Simulation summary

According to r²SCAN+rVV10, a 6-atom Co cluster on α-cristobalite SiO2(101) with 4.9 Si-CH3 per nm² (remark: this method missed its lab check; reactions weren't searched for, so a lower one may exist) has an energy of a form that breaks surface bonds, relative to the lowest intact form of -0.81 eV.